DFT results

Q: What does r2SCAN give for a P(As) center in ordered Cd₀.₅Zn₀.₅As₂ (F222, orthorhombic) (1 in every 16 substituted)?
A: The unit-cell parameter a is 4.535 Å, the length of lattice vector b is 10.80 Å, the c lattice constant is 11.35 Å, the average nearest-neighbor distance at the 4-coordinate dopant site is 2.438 Å and the per-atom volume change ΔV/V0 is -0.851 %.